Calculated properties

At the GGA-PBEsol level, Tc replacing Re in Re2K4OCl10 in Fmmm (site fraction 1/4) (remark: not the ground state; doubtful: the cells may be in different spin or electronic states, so their differences needn't come from the stated change) shows a ΔE_sub of -0.7 eV.
At the PET-OMat-S (machine-learned potential) level, Mn replacing Cu (8-fold site) in Cu3Sr5 in Fmmm (site fraction 1/12) shows a ΔE_sub of 1.2 eV.
At the r²SCAN+D3(BJ) level, Ga substituting for Nb in Nb2O5 in P-1 (1 in 8) (remark: doubtful: it includes the strain energy of another functional's geometry) shows a ΔE_sub of 7.4 eV.
At the GGA-PBEsol level, Lu replacing Ca in TiCaF6 in C2/m (site fraction 1/4) shows a ΔE_sub of 0.0 eV.
According to r²SCAN+D3(BJ)-ATM, Rh replacing Al in chalcopyrite AlAgS2 (site fraction 1/8) (remark: doubtful: it includes the strain energy of another functional's geometry) has a ΔE_sub of 4.1 eV.
At the r²SCAN level, Sn substituting for Ga (site 2 of 2) in Ga2AlB2As5 in R3m (1 in 6) shows a ΔE_sub of 2.0 eV.
According to r²SCAN, Zr replacing Ti (site 2 of 2) in GaTi4C2Se in P-6m2 (site fraction 1/16) has a ΔE_sub of 0.0 eV.
According to PET-MAD-S 1.6 (machine-learned potential), Zn replacing Al in AlHf4Ge7 in C2 (site fraction 1/4) has a ΔE_sub of 0.4 eV.